Computed values

According to r2SCAN, orthorhombic Ti3RhSi3 (space group Cmcm, orthorhombic) has a Ti 3d partial density of states at the Fermi level per eV per Ti atom of 0.77, a Rh 4d partial density of states at the Fermi level per eV per Rh atom of 0.44 and a Si 3p partial density of states at the Fermi level per eV per Si atom of 0.080. At the r2SCAN level, monoclinic Pd3Pt7 (space group C2/m, monoclinic) shows a Pd 4d partial density of states at the Fermi level per eV per Pd atom of 1.52 and a Pt 5d partial density of states at the Fermi level per eV per Pt atom of 1.57. According to r2SCAN, Ti6O2N (space group Pnnm) has a Ti 3d partial density of states at the Fermi level per eV per Ti atom of 0.60, an O 2p partial density of states at the Fermi level per eV per O atom of 0.051 and a N 2p partial density of states at the Fermi level per eV per N atom of 0.062. At the r2SCAN level, rhombohedral Sc2BiSe (space group R3m, rhombohedral) shows a Sc 3d partial density of states at the Fermi level per eV per Sc atom of 1.00, a Bi 6s partial density of states at the Fermi level per eV per Bi atom of 0.005, a Bi 6p partial density of states at the Fermi level per eV per Bi atom of 0.11 and a Se 4p partial density of states at the Fermi level per eV per Se atom of 0.038. According to r2SCAN, hexagonal ErCuGe (space group P63mc, hexagonal) has an Er 5d partial density of states at the Fermi level per eV per Er atom of 0.21, a Cu 3d partial density of states at the Fermi level per eV per Cu atom of 0.048, a Ge 4s partial density of states at the Fermi level per eV per Ge atom of 0.003 and a Ge 4p partial density of states at the Fermi level per eV per Ge atom of 0.069. At the r2SCAN level, B2 VRu (space group Pm-3m) shows a V 3d partial density of states at the Fermi level per eV per V atom of 1.28 and a Ru 4d partial density of states at the Fermi level per eV per Ru atom of 0.58. At the r2SCAN level, tetragonal La5Mg2Al (space group I4/mmm, tetragonal) shows a La 5d partial density of states at the Fermi level per eV per La atom of 1.28, a La 4f partial density of states at the Fermi level per eV per La atom of 0.13 and an Al 3p partial density of states at the Fermi level per eV per Al atom of 0.75. According to r2SCAN, hexagonal Sc4InN3 (space group P63/mmc, hexagonal) has a Sc 3d partial density of states at the Fermi level per eV per Sc atom of 0.37, an In 5s partial density of states at the Fermi level per eV per In atom of 0.045, an In 5p partial density of states at the Fermi level per eV per In atom of 0.25 and a N 2p partial density of states at the Fermi level per eV per N atom of 0.021. At the r2SCAN level, monoclinic HfCuZn11 (space group C2/m, monoclinic) shows a Hf 5d partial density of states at the Fermi level per eV per Hf atom of 0.73, a Cu 3d partial density of states at the Fermi level per eV per Cu atom of 0.048 and a Zn 3d partial density of states at the Fermi level per eV per Zn atom of 0.006. At the r2SCAN level, tetragonal YAg4 (space group I4/m, tetragonal) shows an Y 4d partial density of states at the Fermi level per eV per Y atom of 0.88 and an Ag 4d partial density of states at the Fermi level per eV per Ag atom of 0.032. According to r2SCAN, monoclinic MgZr2Zn (space group Cm, monoclinic) has a Zr 4d partial density of states at the Fermi level per eV per Zr atom of 1.15 and a Zn 3d partial density of states at the Fermi level per eV per Zn atom of 0.012. At the r2SCAN level, Zr4SnSb7 (space group Pm) shows a Zr 4d partial density of states at the Fermi level per eV per Zr atom of 0.39, a Sn 5s partial density of states at the Fermi level per eV per Sn atom of 0.035, a Sn 5p partial density of states at the Fermi level per eV per Sn atom of 0.099, a Sb 5s partial density of states at the Fermi level per eV per Sb atom of 0.023 and a Sb 5p partial density of states at the Fermi level per eV per Sb atom of 0.17. At the r2SCAN level, tetragonal Hf2PdAl2 (space group P4/mbm, tetragonal) shows a Hf 5d partial density of states at the Fermi level per eV per Hf atom of 0.51, a Pd 4d partial density of states at the Fermi level per eV per Pd atom of 0.097 and an Al 3p partial density of states at the Fermi level per eV per Al atom of 0.22. At the r2SCAN level, tetragonal Y2ZrSi2 (space group P4/mbm, tetragonal) shows an Y 4d partial density of states at the Fermi level per eV per Y atom of 0.54, a Zr 4d partial density of states at the Fermi level per eV per Zr atom of 0.81 and a Si 3p partial density of states at the Fermi level per eV per Si atom of 0.14. According to r2SCAN, tetragonal Mg3ZnAl12 (space group P4/mmm, tetragonal) has a Zn 3d partial density of states at the Fermi level per eV per Zn atom of 0.019 and an Al 3p partial density of states at the Fermi level per eV per Al atom of 0.30. According to r2SCAN, Ti4Ir5Ga (space group P4/mmm) has a Ti 3d partial density of states at the Fermi level per eV per Ti atom of 1.16, an Ir 5d partial density of states at the Fermi level per eV per Ir atom of 0.34, a Ga 4s partial density of states at the Fermi level per eV per Ga atom of 0.035 and a Ga 4p partial density of states at the Fermi level per eV per Ga atom of 0.075.